First-principles data

amorphous Al2O3 with 7.2 OH per nm², O atom (bonded to C and Hf; one of 3 alike) of intact adsorbed Hf(OEt)4, coverage 0.45 per nm² by PBEsol ΔSCF on r²SCAN+rVV10 geometries (remark: its lab check passed, but had no case like this; one small patch, and a learned potential made the glass; the surface is metastable, as it has a lower form; a bond of the surface opens) => O 1s core-level binding energy (CLBE, from the surface's pre-adsorption vacuum level, aligned to one measured peak) 535.49 eV, O 1s binding energy shift relative to the substrate peak -0.55 eV
amorphous HfO2 bearing 6.7 OH groups per square nanometer, O atom (bonded to C; one of 2 alike) of intact adsorbed Co(CO)3(NO), θ = 0.84 nm⁻² by PBEsol ΔSCF on r²SCAN+rVV10 geometries (remark: its lab check passed, but had no case like this; one small patch, and a learned potential made the glass; less sure, as electrons probably drifted into a level that the hole pulls down) => O 1s core-level binding energy (CLBE, from the surface's pre-adsorption vacuum level, aligned to one measured peak) 538.97 eV, O 1s binding energy shift relative to the substrate peak 4.45 eV
bare monoclinic ZrO2(-111), surface O atom (bonded to 3 Zr, and to Si of the adsorbate; 0.5 Å below the adsorbate-free surface's top heavy atom) beside intact adsorbed SiH2(NHtBu)2, coverage 0.75 per nm² by PBEsol ΔSCF on r²SCAN+rVV10 geometries (remark: its lab check passed, but had no case like this) => O 1s core-level binding energy (CLBE, from the surface's pre-adsorption vacuum level, aligned to one measured peak) 536.08 eV, O 1s binding energy shift relative to the substrate peak 0.74 eV
monoclinic HfO2(010) between TiN(001) electrodes with 3.7 more O per nm², O atom (bonded to 1 Ti at 1.87 Å and 2 Hf at 2.07 to 2.27 Å; 2.0 Å from the defect's centre; 2.1 Å into the monoclinic HfO2(010) from the electrode's outer plane) at a Ti vacancy (in the electrode's outer plane) in a stack by LAK ΔSCF on r²SCAN geometries (remark: atoms' shifts narrowly missed their lab check; one small model of the interface; includes a wider rearrangement of the stack; atoms move off their sites; the oxide's binding energies are probably too high) => O 1s core-electron binding energy (CEBE) from the Fermi level, with one-line calibration to experiment 530.94 eV
α-SiO2(0001) (quartz) with 9.7 geminal Si–OH groups per nm², surface O atom (bonded to Si, and to In of the adsorbate; accepting an H bond from O; level with the adsorbate-free surface's top heavy atom) beside the adsorbed product of the step O-H* + InMe3 → O-InMe2* + CH4, θ = 0.70 nm⁻² by HSE06 ΔSCF on r²SCAN+rVV10 geometries (remark: its lab check passed, but had no case like this; the product may have lower forms) => O 1s core-level binding energy (CLBE, from the surface's pre-adsorption vacuum level, aligned to one measured peak) 536.25 eV, O 1s binding energy shift relative to the substrate peak -1.73 eV
monoclinic-phase HfO2(001) capacitor with Ti3AlC(001) electrodes, O atom (bonded to 1 Al at 1.82 Å and 2 Hf at 2.06 to 2.10 Å; bonded to the added Al; 1.8 Å into the monoclinic HfO2(001) from the electrode's outer plane) at Al on Ti's site (in the electrode's outer plane) in a stack by r²SCAN ΔSCF (remark: atoms' shifts narrowly missed their lab check; one small model of the interface; the stack's own moments are left out; the oxide's binding energies are probably too high) => O 1s core-electron binding energy (CEBE) from the Fermi level, with one-line calibration to experiment 531.09 eV
bare W(110), O atom (in CO; bonded to C, and to 2 W of the surface) of reacted COS (split into CO (on W) and S (on W)), coverage 0.88 per nm² by r²SCAN ΔSCF on r²SCAN+rVV10 geometries (remark: its lab check passed, but had no case like this; other products may be lower) => E_B(O 1s) (E_F = 0, calibrated to one experimental line) 531.70 eV
zinc-blende ZnS(110) at 1 ML H2S (one per top Zn), a third of it split into SH and H, O atom (in HO2; bonded to O, and to S of the surface) of reacted O3 (split into HO2 (with H from the slab, on S) and HOS (with SH from the slab, on Zn)), θ = 0.82 nm⁻² by HSE06 ΔSCF on r²SCAN+rVV10 geometries (remark: its lab check passed, but had no case like this; the surface is metastable, as it has a lower form; other products may be lower; less sure, as electrons probably drifted into a level that the hole pulls down) => O 1s core-level binding energy (CLBE, from the surface's pre-adsorption vacuum level, aligned to one measured peak) 539.57 eV
bare rutile-phase TiO2 (110) substrate, surface O atom (bonded to 2 Ti, and to Si of the adsorbate; 0.2 Å above the adsorbate-free surface's top heavy atom) beside the adsorbed product of the step Si2Cl6 → SiCl3* + SiCl3* (SiCl3 = trichlorosilyl), θ = 0.87 nm⁻² by HSE06 ΔSCF on r²SCAN+rVV10 geometries (remark: its lab check passed, but had no case like this; the product may have lower forms) => O 1s core-level binding energy (CLBE, from the surface's pre-adsorption vacuum level, aligned to one measured peak) 537.02 eV, O 1s binding energy shift relative to the substrate peak 0.88 eV
bare (0001)-oriented slab of hexagonal La2O3, surface O atom (bonded to 3 La, and to Hf of the adsorbate; 0.5 Å above the adsorbate-free surface's top heavy atom) beside intact adsorbed HfCp(NMe2)3, θ = 0.83 nm⁻² by r²SCAN ΔSCF on r²SCAN+rVV10 geometries (remark: its lab check passed, but had no case like this; a little less sure, as it converged slowly) => O 1s core-level binding energy (CLBE, from the surface's pre-adsorption vacuum level, aligned to one measured peak) 533.86 eV
amorphous InGaZnO4 bearing 6.9 OH groups per square nanometer, surface O atom (bonded to Zn and Ga, and to Sn of the adsorbate; 0.5 Å below the adsorbate-free surface's top heavy atom) beside the adsorbed product of the step O-SnMe(NMe2)2* + H2O → O-SnMe(NMe2)(OH)* + HNMe2 (earlier: SnMe(NMe2)3 binds at O-H and loses NMe2 as HNMe2), θ = 0.86 nm⁻² by r²SCAN ΔSCF on r²SCAN+rVV10 geometries (remark: its lab check passed, but had no case like this; one small patch, and a learned potential made the glass; the surface is metastable, as it has a lower form; the product may have lower forms) => O 1s core-level binding energy (CLBE, from the surface's pre-adsorption vacuum level, aligned to one measured peak) 534.96 eV, O 1s binding energy shift relative to the substrate peak 0.41 eV, O 1s initial-state shift vs. the substrate line 0.09 eV, final-state (screening) contribution to the O 1s binding energy shift from the substrate line 0.32 eV
GaAs (110) face with all top gallium sites singly occupied by OH and all top arsenic sites singly occupied by hydrogen, surface O atom (bonded to Ga, and to Ti of the adsorbate; 0.1 Å below the adsorbate-free surface's top heavy atom) beside the adsorbed product of the step O-H* + TiCl4 → O-TiCl3* + HCl, θ = 0.74 nm⁻² by PBEsol ΔSCF on r²SCAN+rVV10 geometries (remark: its lab check passed, but had no case like this; the surface is metastable, as it has a lower form; the product may have lower forms) => O 1s core-level binding energy (CLBE, from the surface's pre-adsorption vacuum level, aligned to one measured peak) 535.92 eV
NH2/NH-terminated β-Si3N4(10-10) with 4.5 NH2 nm⁻² and 4.5 NH nm⁻², O atom (in CHO2; bonded to C, and to Si of the surface) of the adsorbed product of the step NH2* + HCOOH → O2CH* + NH3, θ = 0.76 nm⁻² by r²SCAN ΔSCF on r²SCAN+rVV10 geometries (remark: its lab check passed, but had no case like this; the product may have lower forms) => O 1s core-level binding energy (CLBE, from the surface's pre-adsorption vacuum level, aligned to one measured peak) 537.22 eV
OH/H-terminated Si(100)-(2×1) (one of each per dimer, all OH on the same side of the dimer row), O atom (in a molecule with no bond to the surface; bonded to C; accepting an H bond from O) of intact adsorbed CF3COOH, θ = 0.85 nm⁻² by r²SCAN ΔSCF on r²SCAN+rVV10 geometries (remark: the surface is metastable, as it has a lower form; at best metastable, as a reacted form is lower; less sure, as electrons probably drifted into a level that the hole pulls down) => O 1s core-level binding energy (CLBE, from the surface's pre-adsorption vacuum level, aligned to one measured peak) 537.41 eV
clean (010) surface of β-Ga2O3, surface O atom (bonded to 4 Ga; 1.6 Å below the adsorbate-free surface's top heavy atom) beside reacted AlMe3 (split into C2H6Al (on Ga and O) and CH3 (on Ga)), θ = 0.73 nm⁻² by PBEsol ΔSCF on r²SCAN+rVV10 geometries (remark: its lab check passed, but had no case like this; the surface is metastable, as it has a lower form; other products may be lower) => O 1s core-level binding energy (CLBE, from the surface's pre-adsorption vacuum level, aligned to one measured peak) 536.92 eV, O 1s binding energy shift relative to the substrate peak 0.49 eV
Ta(110) (clean surface), O atom (bonded to 3 Ta of the surface) of reacted N2O (split into N2 (on Ta) and O (on Ta)), θ = 0.81 nm⁻² by RPBE ΔSCF on r²SCAN+rVV10 geometries (remark: other products may be lower) => E_B(O 1s) (E_F = 0, calibrated to one experimental line) 530.67 eV
(2×2) phase of fcc-site O on Pt(111) at 1/4 ML coverage, surface O atom (bonded to H and Pt; 0.9 Å above the adsorbate-free surface's top heavy atom) beside the adsorbed product of the step Ru(dmbd)(CO)3 → C9H9O3Ru* + H* (Ru(dmbd)(CO)3 dissociates at a C-H bond of one of the diene's methyls; dmbd = 2,3-dimethylbutadiene), θ = 0.94 nm⁻² by PBEsol ΔSCF on r²SCAN+rVV10 geometries (remark: its lab check passed, but had no case like this; the program warned about the relaxation's electronic state; the product may have lower forms) => E_B(O 1s) (E_F = 0, calibrated to one experimental line) 529.63 eV
amorphous Ta2O5 bearing 4.7 OH groups per square nanometer, surface O atom (bonded to 2 Ta, and to Ti of the adsorbate; 1.8 Å below the adsorbate-free surface's top heavy atom) beside the adsorbed product of the step O-H* + Ti(OiPr)4 → O-Ti(OiPr)3* + iPrOH, θ = 0.79 nm⁻² by PBEsol ΔSCF on r²SCAN+rVV10 geometries (remark: its lab check passed, but had no case like this; one small patch, and a learned potential made the glass; the surface is metastable, as it has a lower form; the product may have lower forms) => O 1s core-level binding energy (CLBE, from the surface's pre-adsorption vacuum level, aligned to one measured peak) 535.03 eV, O 1s binding energy shift relative to the substrate peak -0.31 eV
bare RuAl(110), O atom (bonded to H and C, and to Ru of the surface) of intact adsorbed phenol, coverage 1.00 per nm² by RPBE ΔSCF on r²SCAN+rVV10 geometries (remark: its lab check passed, but had no case like this) => E_B(O 1s) (E_F = 0, calibrated to one experimental line) 533.40 eV
(0001)-oriented wurtzite-phase ZnO, surface-hydroxylated to 5.6 bridging OH groups/nm², surface O atom (bonded to Zn, and to Ta of the adsorbate; 0.6 Å above the adsorbate-free surface's top heavy atom) beside the adsorbed product of the step O-H* + Ta(NMe2)5 → O-Ta(NMe2)4* + HNMe2, θ = 0.92 nm⁻² by r²SCAN ΔSCF on r²SCAN+rVV10 geometries (remark: its lab check passed, but had no case like this; the slab has an unscreened polarization field; the slab's own field lowers the top's lines by roughly 0.2 eV against the substrate's; the product may have lower forms) => O 1s core-level binding energy (CLBE, from the surface's pre-adsorption vacuum level, aligned to one measured peak) 532.27 eV, O 1s binding energy shift relative to the substrate peak -1.01 eV, O 1s initial-state shift vs. the substrate line -0.91 eV
bixbyite In2O3 exposing an adsorbate-free (111) plane, O atom (bonded to H and C; donating an H bond to O) of intact adsorbed acetic acid, θ = 0.56 nm⁻² by HSE06 ΔSCF on r²SCAN+rVV10 geometries (remark: at best metastable, as a reacted form is lower) => O 1s core-level binding energy (CLBE, from the surface's pre-adsorption vacuum level, aligned to one measured peak) 536.98 eV, O 1s binding energy shift relative to the substrate peak 2.08 eV
bare AlN(10-10), O atom (in C12H10Co2O6; bonded to C; 2.8 Å above the adsorbate-free surface's top heavy atom) of reacted dicobalt hexacarbonyl tert-butylacetylene (rearranged), coverage 0.59 per nm² by HSE06 ΔSCF on r²SCAN+rVV10 geometries (remark: its lab check passed, but had no case like this; other products may be lower; less sure, as electrons probably drifted into a level that the hole pulls down) => O 1s core-level binding energy (CLBE, from the surface's pre-adsorption vacuum level, aligned to one measured peak) 538.42 eV
OH/H-terminated Ge(100)-(2×1) (one of each per dimer, all OH on the same side of the dimer row), surface O atom (bonded to Ge, and to Ti of the adsorbate; 0.1 Å above the adsorbate-free surface's top heavy atom) beside the adsorbed product of the step O-H* + Ti(OiPr)4 → O-Ti(OiPr)3* + iPrOH, θ = 0.78 nm⁻² by r²SCAN ΔSCF on r²SCAN+rVV10 geometries (remark: its lab check passed, but had no case like this; the product may have lower forms) => O 1s core-level binding energy (CLBE, from the surface's pre-adsorption vacuum level, aligned to one measured peak) 534.98 eV
pristine TiN(100), O atom (bonded to S, and to Ti of the surface) of intact adsorbed SOCl2, θ = 0.86 nm⁻² by PBEsol ΔSCF on r²SCAN+rVV10 geometries (remark: its lab check passed, but had no case like this; partly dissociated, with a bond stretched by over 18%; at best metastable, as a reacted form is lower) => E_B(O 1s) (E_F = 0, calibrated to one experimental line) 531.27 eV